Q: What does HSE06 give for the (101) surface of AgCd2InSe4 (No. 121) (top layer a half-occupied layer of Ag, then Se, from the bulk band edges)?
A: The ionization energy is 6.08 eV.

Q: What does HSE06 give for the (10-10) surface of YNb3S6 (No. 193) (top layer NbS2, then YNbS2, from the bulk band edges)?
A: The ionization energy is 4.43 eV.

Q: What does r2SCAN give for the (010) surface of ScVO2(SeO3)2 (No. 14) (top layer O, then Sc, from the bulk band edges)?
A: The ionization energy is 6.97 eV.

Task: estimate the HSE06 result for the (11-1) surface of two-layer pseudowollastonite (monocalcium silicate) (top layer Ca, then O, SiO, O and Ca, from the bulk band edges).
Answer: ionization energy 7.89 eV

Q: What does r²SCAN+rVV10 give for the (100) surface of caesium tetrabromozincate (No. 62) (top layer Br, then Cs, from the bulk band edges)?
A: The ionization energy is 6.09 eV.

Task: estimate the HSE06 result for the (10-1) surface of Ca2Mg2As3 (No. 12) (top layer Mg, then CaAs2, from the bulk band edges).
Answer: ionization energy 3.76 eV

Task: estimate the r2SCAN result for the (20-25) surface of Ca2Pt3O8 (No. 166) (top layer Ca, then O, from the bulk band edges).
Answer: ionization energy 4.93 eV

Q: What does HSE06 give for the (10-1) surface of double perovskite Sr2TmSbO6 (top layer O, then O and O, from the bulk band edges) (remark: 4f levels left out)?
A: The ionization energy is 7.21 eV.